First-principles data

reaction Rh(acac)(cod)* → Rh(cyclo[CH2CH2CHCHCH2CHCHCH])(acac)* + H* on Rh(211) precovered with 5.6 Al per nm², 1.78 nm² cell, acac: acetylacetonate, cod: 1,5-cyclooctadiene by harmonic transition-state theory on rev-vdW-DF2 (remark: this method missed its lab check on clean surfaces' barriers; may be too fast, as any rise to the separated fragments isn't counted) -> log10 of the reaction probability per gas-surface collision at 300 °C 0.0
atomic N adsorbed on Ru(0001) precovered with 1.3 dmpd per nm², 1.59 nm² cell, dmpd: 2,4-dimethylpentadienyl by rev-vdW-DF2 (remark: this method missed its lab check on clean surfaces) -> reaction energy of formation from gaseous NH3 and gaseous H2 -0.40 eV
O vacancy with 2 N in place of 2 O beside it near the interface of amorphous Al2O3 on β-Ga2O3(-201), 1.1 Å into the β-Ga2O3 from interface 1 by HSE (remark: one site in one model; involves a charge at which two N have bonded as N2 or its anion; the defect moves or rebonds away from this site) -> total spin magnetisation in charge state +5 1 Bohr magnetons, largest local magnetic moment by Hirshfeld analysis, on N, charge state +5 0.42 Bohr magnetons
monoclinic HfO2 (space group P21/c, no. 14), Si(Hf)-Si(Hf) pair, in its lowest form at each charge by r²SCAN (remark: not checked against measurements) -> P_min (q = 0), lowest principal value of the elastic dipole tensor P_ij (P > 0 for expansion) -14.9 eV, median of the three elastic dipole tensor eigenvalues for the defect with charge 0 (positive when the crystal tends to expand) -9.4 eV, highest principal component of the elastic dipole tensor, P_max (charge state 0, positive for expansion of the host) 4.2 eV
bixbyite In2O3 exposing an adsorbate-free (111) plane, Cl atom (bonded to 2 In of the surface) of reacted TaCl5 (split into Cl4Ta (on In and O) and Cl (on In)), coverage 0.56 per nm² by r2SCAN ΔSCF on r2SCAN+rVV10 geometries (remark: its lab check passed, but had no case like this; other products may be lower) -> binding energy E_b of the chlorine 2p3/2 level with respect to the vacuum level of the surface without adsorbates (calibrated to one measured line) 203.39 eV
free-standing hexagonal BN monolayer with one N atom replaced by Ag by r2SCAN+rVV10 (remark: such values missed their lab check) -> (+2/+1) CTL above the VBM -1.15 eV, Fermi-level position of the +2/+1 charge-state transition, with the vacuum level as zero -7.19 eV, (+1/0) CTL above the VBM 1.02 eV, Fermi-level position of the +1/0 charge-state transition, with the vacuum level as zero -5.02 eV, (0/−1) CTL above the VBM 4.57 eV, Fermi-level position of the 0/-1 charge-state transition, with the vacuum level as zero -1.47 eV
amorphous InGaO_x (In/Ga = 2/1), O atom (neighbours Ga at 1.83 Å (which has 4 O), Ga at 1.88 Å (4 O), In at 2.45 Å (7 O), In at 2.62 Å (6 O)), defect-free, quenched sample 1, 1 eV broadening, energy scale calibrated to ZnO's measured peak by r2SCAN with a full core hole (remark: not checked against measurements; a learned potential made the glass) -> O K-edge XAS peak cross-section (1st of 3 peaks) 1.25 Mb, cross section at the 2nd of 3 maxima in the O K-edge NEXAFS 0.95 Mb, O K-edge XANES peak cross-section (peak 3 of 3) 0.46 Mb
bromine-passivated Si(100)-2×1 surface with one bromine atom on each dimer atom, etch step (*Si)2(*SiBr)SiBr + F2(g) → (*Si)2SiBrF + *SiBrF (F2 breaking the Si-Si dimer bond), 1.18 nm² cell by rev-vdW-DF2//r2SCAN+rVV10 (remark: not checked against measurements) -> reactant adsorption energy (negative if bound) -0.25 eV, ΔE (separated reactants → product) -6.03 eV, energy of reaction from isolated reactants to product at the most favorable site sampled -6.13 eV
Al3 Sc1 (space group Pm-3m, no. 221), antimony diffusing by the vacancy mechanism, on Al's site, paired with a vacancy of Al by RPBE on r2SCAN geometries (remark: not checked against measurements) -> impurity–vacancy binding energy (positive if attractive) 0.46 eV
4H-SiC (space group P63mc, no. 186), H(i)-B(C) pair, on the quasi-cubic site of C, net spin 1 μB at charge -1 and 0 μB at charge -2 by DD-r2SCAN (remark: one charge is never the lowest (negative U); the pair isn't bound at some charges) -> generalised configuration coordinate offset ΔQ between the -1 and -2 charge states 1.66 amu^½ Å, max. atomic displacement, -1/-2 0.86 Å
an O vacancy with added S near the interface of amorphous SiO2 on amorphous InGaZnO4, 3.3 Å into the amorphous InGaZnO4 from interface 1 by r²SCAN (remark: one site in one model; a metastable level in HSE06; the glass itself may hold the carrier; the same calculation in HSE06 missed its lab check) -> E(+1/0) − E_V, with E_V of amorphous InGaZnO4 0.47 eV
Zn-doped InSb (F-43m, 4.5×10²⁰ cm⁻³, 3.12% of In sites substituted), periodic array of neutral dopants, at the undoped r2SCAN+rVV10 lattice, no spin-orbit coupling by LAK on r2SCAN geometries (remark: the same calculation in HSE06 missed its lab check) -> shift of the absorption edge to higher energy 0.389 eV, free-hole optical mass m_opt 0.383 m₀, unscreened Drude plasma energy 1.27 eV
TiO(C2H4O2)2(H2O)3²⁺ (aq), distorted octahedral, singlet, ligand bound by 2 carboxyl O, protonated at carboxyl O ×2; ligand, in any protonation state: acetate by B3LYP-D4/C-PCM with no outer waters -> O-H bond distance (most positive H) 0.972 Å, ZPE 535.6 kJ mol⁻¹, ligancy of Ti 6
amorphous MgSiO3, reaction Si-O + HCl → Si-Cl + H-O of one molecule with one Si-O bond, at one 1.62 Å bond picked as typical, with the attacked Si bonded to 4 O, and the leaving O to 1 Si and 2 Mg at angles of 97° and 129° to the bond by PBE0-D3(BJ) on r2SCAN+rVV10 geometries (remark: a learned potential made the glass) -> computed band gap E_g at Γ of the pristine host (no molecule present) 6.43 eV
amorphous Ga-Zn oxide (Ga:Zn = 2:1), O atom (bonded to 2 Ga and 2 Zn; 2.91 Å from the defect) at interstitial H (charge -1; as H on metal; nearest metals Ga at 1.6 Å, Zn at 1.9 Å, Ga at 3.0 Å, Ga at 3.3 Å and Ga at 3.6 Å) by r²SCAN (remark: such values missed their lab check; a learned potential made the glass; usually not the lowest form at this charge; includes a lasting rearrangement of the glass) -> ¹⁷O quadrupole coupling constant (C_Q) -4.00 MHz, asymmetry η_Q of the quadrupole coupling tensor 0.34
inward diffusion of H at the Mo(111) surface, the most weakly bound atom of an adsorbed layer of 15.5 H atoms/nm² (8 per cell), with the others left on the surface, from its most stable site on the surface to that up to 2.15 Å deep, no tunneling by BEEF-vdW + harmonic transition-state theory on rescaled rev-vdW-DF2 geometries and vibrations (remark: not checked against measurements; a lower route may have been missed; rough, as the saddle is mainly a motion of other atoms) -> log₁₀ rate constant (s⁻¹) at 200 °C 3.3, log₁₀ rate constant (s⁻¹) at 300 °C 5.0, log₁₀ rate constant (s⁻¹) at 400 °C 6.2